## Pd2Si (P-62m), free-standing 0.96 nm diameter [2-1-10] nanowire, 33 atoms per repeat, as Pd22Si11
RPBE on rescaled r2SCAN geometries results
remark: this method missed its lab check on elements' work functions; partly reconstructed from the ideal cut
work function Φ: 4.46 eV

## diplatinum silicide (I4/mmm), free-standing 0.45 nm diameter [001] nanowire, 6 atoms/cell, cell formula Pt$_4$Si$_2$
PBEsol on rescaled r2SCAN geometries results
remark: this method missed its lab check on elements' work functions; partly reconstructed from the ideal cut; counted from a Fermi level inside its gap
work function Φ: 4.68 eV

## TaN (Fm-3m), free-standing 1.91 nm thick (111) film, 15 atomic layers, both faces Ta-terminated
RPBE on rescaled r2SCAN geometries results
remark: this method missed its lab check on elements' work functions
work function Φ: 4.78 eV

## tantalum monoarsenide (I4$_1$md), free-standing 0.59 nm thick (001) film, 4 atomic layers thick, inequivalent surfaces, Ta-terminated top covered by an ordered fluorine overlayer at 8.4 atoms nm⁻²
RPBE on rescaled r2SCAN geometries results
remark: this method missed its lab check on elements' work functions
electron work function W, mean of the top and bottom sides: 5.37 eV

## platinum dialuminide (Fm-3m), free-standing 1.25 nm thick (110) film, 6-layer slab
RPBE on rescaled r2SCAN geometries results
remark: this method missed its lab check on elements' work functions
work function Φ: 4.42 eV

## initially bare W(110), after adsorbing 1.2 S per nm², 0.85 nm² cell
r2SCAN+rVV10 results
remark: this method missed its lab check on level shifts
work function Φ: 4.92 eV
work function change relative to the unmodified surface: -0.01 eV

## an adlayer of NO on Al/Ru-terminated RuAl(110), 1.01 nm² cell
rev-vdW-DF2 results
remark: lies above a mixture of thinner and denser layers in rev-vdW-DF2
work function for an areal density of 14.8 adsorbates per nm²: 5.88 eV
Δq$_{Bader}$ per adsorbate (mean, negative for electron gain) at 14.8 nm⁻²: -0.47 e

## OsAl (Pm-3m), free-standing 0.8 nm diameter [110] nanowire, 16 atoms/cell, cell formula Al$_8$Os$_8$
DFT-r2SCAN results
remark: this method missed its lab check on elements' work functions; partly reconstructed from the ideal cut; magnetic here, unlike the bulk, perhaps spuriously
work function Φ: 4.31 eV

## iridium (111) surface, bare before adsorption, with 15.7 × 10¹⁴ O atoms/cm² adsorbed, lateral cell area of 0.76 nm²
r2SCAN+rVV10 results
remark: a rebuilt layer, which a real surface needn't reach; this method missed its lab check on level shifts
work function Φ: 6.74 eV
work function change relative to the unmodified surface: 1.09 eV

## tantalum heminitride (P-3m1), free-standing 0.46 nm diameter [0001] nanowire, 6 atoms/cell, cell formula Ta$_4$N$_2$
RPBE on rescaled r2SCAN geometries results
remark: this method missed its lab check on elements' work functions
work function Φ: 3.14 eV

## nickel monosilicide (Pnma), free-standing 1.28 nm thick (100) film, atomic layers: 20, termination: Si on Ni (both surfaces), as-cut outer layer spacing: 0.87 Å, adsorbate: O (ordered, top surface), coverage: 5.4 atoms/nm²
PBEsol on rescaled r2SCAN geometries results
remark: this method missed its lab check on elements' work functions
electron work function W, mean of the top and bottom sides: 5.43 eV

## an adlayer of atomic O on Al/Cu-terminated η2-CuAl(001) (axes b < c < a), 1.23 nm² cell
rev-vdW-DF2 results
remark: the surface itself rearranges; at best metastable in rev-vdW-DF2; may be far too high, as forms that rebuild the surface were set aside
work function for an areal density of 10.6 adsorbates per nm²: 4.87 eV
Δq$_{Bader}$ per adsorbate (mean, negative for electron gain) at 10.6 nm⁻²: -1.60 e

## Cu$_3$Al (Pmmn), free-standing 0.77 nm diameter [010] nanowire, a shorter than b, 20 atoms per repeat, as Al$_5$Cu$_{15}$
PBEsol on rescaled r2SCAN geometries results
remark: this method missed its lab check on elements' work functions
work function Φ: 4.47 eV

## an adlayer of atomic N on Rh(100), 1.16 nm² cell
rev-vdW-DF2 results
work function for an areal density of 6.9 adsorbates per nm²: 5.62 eV
Δq$_{Bader}$ per adsorbate (mean, negative for electron gain) at 6.9 nm⁻²: -0.81 e
work function for an areal density of 7.7 adsorbates per nm²: 5.59 eV
Δq$_{Bader}$ per adsorbate (mean, negative for electron gain) at 7.7 nm⁻²: -0.76 e

## an adlayer of CO on Al-terminated NiAl(100), 1.0 nm² cell
rev-vdW-DF2 results
work function for an areal density of 5.0 adsorbates per nm²: 4.93 eV
Δq$_{Bader}$ per adsorbate (mean, negative for electron gain) at 5.0 nm⁻²: -2.60 e
work function for an areal density of 10.0 adsorbates per nm²: 5.37 eV
Δq$_{Bader}$ per adsorbate (mean, negative for electron gain) at 10.0 nm⁻²: -0.59 e
work function for an areal density of 12.1 adsorbates per nm²: 5.38 eV
Δq$_{Bader}$ per adsorbate (mean, negative for electron gain) at 12.1 nm⁻²: -0.54 e

## Re (P63/mmc), free-standing 1.9 nm thick (10-11) film, 18 atomic layers, both faces Re-terminated and cut 0.35 Å above the next layer
RPBE on rescaled r2SCAN geometries results
remark: this method missed its lab check on elements' work functions
work function Φ: 4.79 eV

## copper (100) surface, bare before adsorption, with 1.0 × 10¹⁴ F atoms/cm² adsorbed, lateral cell area of 1.01 nm²
RPBE//r2SCAN+rVV10 results
remark: r2SCAN+rVV10 missed its lab check on level shifts
work function Φ: 4.63 eV
work function change relative to the unmodified surface: 0.29 eV

## adlayer of NH on Al-terminated D023-ZrAl$_3$(110), simulation cell of 1.47 nm² in the surface plane
rev-vdW-DF2 results
remark: the surface itself rearranges
work function for an areal density of 12.2 adsorbates per nm²: 3.30 eV
Δq$_{Bader}$ per adsorbate (mean, negative for electron gain) at 12.2 nm⁻²: -1.58 e
work function for an areal density of 14.3 adsorbates per nm²: 3.50 eV
Δq$_{Bader}$ per adsorbate (mean, negative for electron gain) at 14.3 nm⁻²: -1.57 e

## cobalt monosilicide (P2$_1$3), free-standing 0.62 nm thick (110) film, 12 layers, Si on both surfaces, cut plane 0.58 Å above the next Co/Si layer, 3.7 O per nm² as an ordered adlayer on the top surface
RPBE on rescaled r2SCAN geometries results
remark: this method missed its lab check on elements' work functions
electron work function W, mean of the top and bottom sides: 5.31 eV

## tantalum disilicide (P6$_2$22), free-standing 0.45 nm diameter [10-10] nanowire, 9 atoms/cell, cell formula Ta$_3$Si$_6$
DFT-r2SCAN results
remark: this method missed its lab check on elements' work functions; partly reconstructed from the ideal cut
work function Φ: 4.51 eV

## molybdenum (211) surface, bare before adsorption, with 6.2 × 10¹⁴ S atoms/cm² adsorbed, lateral cell area of 0.97 nm²
rev-vdW-DF2//r2SCAN+rVV10 results
remark: r2SCAN+rVV10 missed its lab check on level shifts; r2SCAN+rVV10's magnetism here may be an artefact
work function Φ: 4.86 eV
work function change relative to the unmodified surface: 0.51 eV

## trimolybdenum silicide (Pm-3n), free-standing 0.96 nm diameter [100] nanowire, 24 atoms/cell, cell formula Mo$_{18}$Si$_6$
RPBE on rescaled r2SCAN geometries results
remark: this method missed its lab check on elements' work functions
work function Φ: 4.14 eV

## copper dialuminide (I4/mcm), free-standing 3.11 nm thick (110) film, 29-layer slab, Al-terminated on both sides, outermost Al–Al interlayer spacing 1.35 Å before relaxation, ordered H adlayer on the top surface at 4.9 atoms/nm²
DFT-r2SCAN results
remark: this method missed its lab check on elements' work functions
electron work function W, mean of the top and bottom sides: 4.37 eV

## AuAl2 (Fm-3m), free-standing 0.59 nm diameter [100] nanowire, 9 atoms per repeat, as Al6Au3
DFT-r2SCAN results
remark: this method missed its lab check on elements' work functions; partly reconstructed from the ideal cut; magnetic here, unlike the bulk, perhaps spuriously
work function Φ: 4.12 eV